| crystal | space group | system | functional | remark | total magnetic moment per atom [μB/atom] |
|---|---|---|---|---|---|
| Pt3Cu3Co2 | Pm | - | TASK | - | 0.60 |
| IrBaF6 | R-3m | - | LDA | - | 0.12 |
| Rh4Fe | R-3m | - | BEEF-vdW | - | 0.55 |
| Li3CrH6 | C2/m | - | DD-r2SCANH | - | 0.30 |
| NaMnAs | P4/nmm | at 4.5 GPa | PBEsol | - | 0.50 |
| C8H28F10N4O2Ti2 | P21/c | - | PBEsol+SOC | not the ground state; doubtful | 0.00 |
| Ni2PtIr3 | P3m1 | - | PBEsol | - | 0.25 |
| MoCo3 | P63/mmc | at the lattice parameters of Co3Ni | TPSS | - | 0.24 |
| RuNiAl | P3m1 | - | MS-B86bl | - | 0.17 |
| HfTi2Cr2N5 | R3m | +0.8% biaxial strain in the (0001) plane | LDA | - | 0.51 |
| Sc2Ru3Co | R-3m | - | WC | - | 0.08 |
| Pd3CoMn2 | Cmmm | at the lattice parameters of Mn2CoNi3 | optB88-vdW | - | 1.11 |
| MnNi3Sc2Ge4 | P-4m2 | - | r2SCAN | doubtful | 0.37 |
| AlFeRu2 | Fm-3m | under biaxial strain of +1.6% in the (110) plane, other dimensions fixed | HISS | not the ground state | 1.14 |
| NiGaSi2O6 | R3 | R3 order with 23% unlike pairs | HSE06 | - | 0.20 |
| Al4CoU | P-62m | uniaxial strain ε = +2% along [0001] | PBEsol | - | 0.28 |